Calculated properties

crystal; system; functional; remark; largest angle subtended at Ta by N and O [deg]
gaseous TaO(NH2)3⁻; doublet, anion of: triamidooxotantalum; ωB97X-D3(BJ); the ion is at best metastable; 116